Calculations on [Co(C₁₀H₁₂N₂O₈)(H₂O)]²⁻(aq) (capped trigonal prismatic, quartet, ligand bound by 2 amine N and 4 carboxyl O; ligand, in any protonation state: ethylenediaminetetraacetate) with ωB97M-V/SMD//B3LYP-D4 with no outer waters yield an ε_HOMO of -8.765 eV, a lowest unoccupied MO energy (orbital may be spatially diffuse) of 0.927 eV, an implicit-solvent free energy of solvation of -790.0 kJ mol⁻¹ and a dipole moment about the center of mass of 14.61 D.